DFT results

## Pr2Ti2O5S2 in I4/mmm
hybrid DFT (HSE06) results
volume: 15.7 Å³/atom